Simulation summary

Calculations on ZrScGe$_4$ (space group Amm2, orthorhombic) with DFT (r2SCAN) yield a reflectance (450 nm) of 53 %, a reflectance (550 nm) of 55 %, a reflectance (633 nm) of 58 % and a reflectance (650 nm) of 59 %.

Calculations on NaAgPuBr6 (space group P-31c) with r²SCAN+U yield a field gradient Vzz (Na) of 0.028 ×10²¹ V/m², a field gradient's asymmetry (Na) of 0.00, a quadrupole coupling size (Na) of 0.071 MHz, a highest NQR line (Na) of 0.035 MHz, a field gradient Vzz (Ag) of -0.156 ×10²¹ V/m² and a field gradient's asymmetry (Ag) of 0.00.

Calculations on PdMn$_4$Ta$_5$ (space group P4/mmm, tetragonal) with DFT (r2SCAN) yield a magnetic moment of 0.00 μB per atom.

With r²SCAN+rVV10, we obtain for SbBrO2F6 (space group P2/c) a mean Bader charge (Sb) of 3.40 e, a mean Bader charge (Br) of 2.16 e, a mean Bader charge (O) of -0.68 e and a mean Bader charge (F) of -0.70 e.

With DFT (r2SCAN), we obtain for Sn$_4$InPd$_3$Sr$_2$ (space group P-4m2, tetragonal) a mean Bader basin volume (Sr) of 20.0 Å³, a mean Bader basin volume (Pd) of 24.8 Å³, a mean Bader basin volume (In) of 24.0 Å³ and a mean Bader basin volume (Sn) of 26.0 Å³.

With r²SCAN+rVV10, we obtain for BaScBi2 (space group C2/m) an elastic constant (C11) of 74.1 GPa, an elastic constant (C12) of 27.8 GPa, an elastic constant (C13) of 24.5 GPa, an elastic constant (C22) of 61.1 GPa, an elastic constant (C23) of 30.6 GPa and an elastic constant (C33) of 49.9 GPa.

Calculations on Zr$_3$Gd$_4$O$_{12}$ (space group P-1, triclinic) with DFT (r2SCAN) yield an electron density of states mass of 2.7 m_e, an effective density of conduction states at 300 K of 1.1e+20 per cm³, a distance to the next conduction band of its spin of 0.09 eV, a hole mass of 6.9 m_e, a hole density of states mass of 5.9 m_e and an effective density of valence states at 300 K of 3.6e+20 per cm³.

With r²SCAN shifted to the HSE06 gap, we obtain for AgPbBiF6 (space group P-31c) a refractive index at long wavelengths of 1.70, an electronic permittivity of 2.88, a refractive index at 589 nm of 1.73, a birefringence at long wavelengths of 0.031, a birefringence at 589 nm of 0.032 and a Abbe number of 34.

Calculations on LiKP$_2$O$_6$ (space group C2/c, monoclinic) with DFT (r2SCAN) yield a nearest neighbours (P–O) of 1.48 Å, a nearest neighbours (Li–O) of 1.89 Å and a nearest neighbours (K–O) of 2.70 Å.

With DFT (r2SCAN), we obtain for Y2AgIn2 (space group C2/m) a resistivity times mean free path along worst axis of 41.6 ×10⁻¹⁶ Ω m².

With DFT (r2SCAN), we obtain for SnIrYb (space group P-62m, hexagonal) a resistivity times mean free path along worst axis of 24.5 ×10⁻¹⁶ Ω m².

Calculations on InZr$_3$N (space group R-3c, rhombohedral) with DFT (r2SCAN) yield an electrons per atom (filled shells, N 2p) of 4.1 and a band centre from the Fermi level (filled shells, N 2p) of -5.17 eV.